Computed values

hexagonal WPF (P-6m2) by LDA (VWN) → DOS within ~0.2 eV of E_F 0.916 states/eV per atom
hexagonal Nb₂CS (P6₃/mmc), on the lattice of Zr2CS by LDA (remark: doubtful) → DOS within ~0.2 eV of E_F 0.547 states/eV per atom
hexagonal VN (P6₃/mmc), started as P63/mmc by PBE → DOS within ~0.2 eV of E_F 0.388 states/eV per atom
orthorhombic CuCoGe₂ (Pmn2₁), -1% biaxial strain in the (100) plane by PBE → DOS within ~0.2 eV of E_F 0.390 states/eV per atom
trigonal Ta₆CN₂ (P312) by vdW-DF-cx → DOS within ~0.2 eV of E_F 0.292 states/eV per atom
MnP-type NiSi (Pnma), +2.4% biaxial strain in the (001) plane by PBE → DOS within ~0.2 eV of E_F 0.261 states/eV per atom, elastic strain energy 11.13 meV/atom, average in-plane stress (tensile positive) 6.013 GPa
hexagonal ZrY (P-6m2) by PBE+SOC → DOS within ~0.2 eV of E_F 1.500 states/eV per atom, avg. Fermi velocity v_F 2.537 10⁵ m/s
orthorhombic BiIn₂Br (Imm2) by PBE → DOS within ~0.2 eV of E_F 0.292 states/eV per atom, avg. Fermi velocity v_F 7.175 10⁵ m/s
cubic ScTe (F-43m) by PBEsol → DOS within ~0.2 eV of E_F 0.872 states/eV per atom, avg. Fermi velocity v_F 3.410 10⁵ m/s, E − E(NiAs-type) 492.9 meV/atom
monoclinic Si₅Ge₂Sn₃ (Cm), +1% biaxial strain in the (001) plane by PBEsol (remark: doubtful: the k-mesh, or the interpolation on it, may be too coarse) → DOS within ~0.2 eV of E_F 0.072 states/eV per atom
orthorhombic NiPdGe₂ (Pmn2₁), +3% uniaxial strain along [001] by PBEsol → DOS within ~0.2 eV of E_F 0.291 states/eV per atom, elastic strain energy 3.922 meV/atom, σ_uniaxial (tensile > 0) 3.005 GPa
hexagonal NbC (P-6m2), on the lattice of NbN by PBEsol → DOS within ~0.2 eV of E_F 0.713 states/eV per atom, avg. Fermi velocity v_F 4.140 10⁵ m/s, arithmetic mean of the Voigt and Reuss shear moduli 131.1 GPa, polycrystalline Young's modulus (Hill) 351.1 GPa, c11 591.0 GPa, c12 259.5 GPa [experimental value: unstrained NbC (B1, Fm-3m): shear modulus = 188 GPa (300 K); unstrained NbC (Fm-3m): Young's modulus = 580 GPa]
monoclinic Ti₄Si₃Ge (P2/m), at 10 GPa by PBEsol → DOS within ~0.2 eV of E_F 0.546 states/eV per atom
AgCu2Ga (P4/mmm) by r²SCAN+D4 → DOS within ~0.2 eV of E_F 0.250 states/eV per atom, avg. Fermi velocity v_F 11.03 10⁵ m/s
Hf2ZrMoN4 (P3m1), +1.2% shear strain between [1-100] and [0001] by PBEsol → DOS within ~0.2 eV of E_F 0.396 states/eV per atom, elastic strain energy 0.764 meV/atom, τ 1.820 GPa
Sr2RuNbO6 (I4/m), -3% uniaxial strain along [110], other dimensions held by PBE → DOS within ~0.2 eV of E_F 0.308 states/eV per atom, degree of spin polarisation around E_F -81.98 %, maximum atom-resolved spin moment 0.791 μ_B
trigonal Pt₆GeSi₂ (P31m), +0.75% biaxial strain in the (0001) plane by WC (remark: doubtful: the cell's symmetry or starting geometry may have kept it from a lower structure) → DOS within ~0.2 eV of E_F 0.181 states/eV per atom
rhombohedral Ga₂PtIrSc₄ (R-3m), +1.6% biaxial strain in the (0001) plane by AM05 → DOS within ~0.2 eV of E_F 0.498 states/eV per atom
orthorhombic NbVO₄ (Cmmm), +3% biaxial strain in the (010) plane by PBEsol → DOS within ~0.2 eV of E_F 0.608 states/eV per atom, degree of spin polarisation around E_F 86.66 %, maximum atom-resolved spin moment 1.285 μ_B, elastic strain energy 30.94 meV/atom, average in-plane stress (tensile positive) 14.60 GPa
Hf2Nb3N5 (P-6m2) by PBEsol → DOS within ~0.2 eV of E_F 0.348 states/eV per atom
rhombohedral GaBiSb₂Te₆ (R3m) by LDA → DOS within ~0.2 eV of E_F 0.207 states/eV per atom
Pd (Fm-3m) by PBE+SOC → DOS within ~0.2 eV of E_F 2.172 states/eV per atom, avg. Fermi velocity v_F 2.656 10⁵ m/s, arithmetic mean of the Voigt and Reuss shear moduli 43.09 GPa, polycrystalline Young's modulus (Hill) 118.9 GPa, c11 192.6 GPa, c12 151.6 GPa [experimental value: shear modulus = 43.6 GPa (fcc, 298 K, annealed), Young's modulus = 117 GPa (99.5% purity), C11 = 227.1 GPa (cubic, single crystal), C12 = 176.04 GPa (single crystal, 300 K)]
AgInBi (Imm2), -1% uniaxial strain along [010] by r²SCAN+rVV10 → DOS within ~0.2 eV of E_F 0.421 states/eV per atom, avg. Fermi velocity v_F 9.729 10⁵ m/s
rhombohedral AlBAsSb (R3m), at 1 GPa by RPBE → DOS within ~0.2 eV of E_F 0.337 states/eV per atom